Calculated properties

Calculations on an O vacancy with added 2 H near the interface of SiO2 on the polar faces of 4H-SiC (0.7 Å into the amorphous SiO2 from interface 2, the C face, (000-1), of 4H-SiC against SiO2) with HISS (remark: one site in one model; a metastable level in HSE06; the passivant doesn't stay bonded at the defect; its depth differs with its charge; the same calculation in HSE06 missed its lab check) yield a (+2/+1) charge transition level above the VBM of 4H-SiC of 1.89 eV.
With harmonic transition-state theory on r2SCAN+rVV10//rev-vdW-DF2, we obtain for the reaction Rh(MeCp)(chd)* → Rh(cyclo[C(CH2)CHCHCHCH])(chd)* + H* on Rh(211) precovered with 1.7 (MeCp) per nm² (1.78 nm² cell, chd: 1,3-cyclohexadiene) (remark: the same calculation in rev-vdW-DF2 missed its lab check on clean surfaces' barriers; the layer has a lower arrangement that the search missed; the slab's lower magnetic state isn't used; may be too fast, as any rise to the separated fragments isn't counted) a log10 of the probability of reaction per impinging gas molecule at 300 °C, provided the layer does not block it of 0.0.
Calculations on BOC(CH$_{3}$)(CHC(CH$_{3}$)(O))/Ir(100) with rev-vdW-DF2 yield a smallest bond length between B of the adsorbate and Ir of the surface of 2.22 Å, a smallest bond length between C of the adsorbate and Ir of the surface of 2.11 Å, a smallest bond length between O of the adsorbate and Ir of the surface of 2.04 Å, an intramolecular B–O bond length of the adsorbed species of 1.41 Å, a r$_{max}$(O–C), adsorbate-internal bonds of 1.44 Å and a longest intra-adsorbate C-C bond length of 1.52 Å.
Calculations on S on O's site in rutile SnO2 (P42/mnm) (neutral, 1e20 defects/cm³, averaged over directions) with PBEsol (partly with r2SCAN force constants) + T-matrix and Boltzmann transport (remark: the same calculation in r2SCAN missed its lab check) yield a lattice thermal conductivity reduction at 300 K of 23 % and a defect-induced thermal resistivity at 300 K of 7.6 m K/kW.